Computed values

SSe₇Zr₄, atomically thin sheet, biaxially strained in plane by -1.5% / GFN1-xTB (tight binding) / strain-induced change in total energy 3.911 meV atom⁻¹ / avg. in-plane σ_2D (tension > 0) -0.993 N/m
Zn4SiGe3N8 (space group P1), +2.4% uniaxial strain along [010] / PET-OMAD-S (machine-learned potential) / strain-induced change in total energy 3.808 meV atom⁻¹ / σ (uniaxial, tension positive) 4.387 GPa
wurtzite GeSi (space group P6₃mc, #186), +2.4% biaxial strain parallel to (101̄0) / DFT-PBEsol / strain-induced change in total energy 13.93 meV atom⁻¹ / mean in-plane stress (negative in compression) 4.184 GPa
S₃SeSn₂ (space group Cm, #8), +0.75% biaxial strain parallel to (100) / PBE+D3(BJ) / strain-induced change in total energy 1.100 meV atom⁻¹ / mean in-plane stress (negative in compression) 0.991 GPa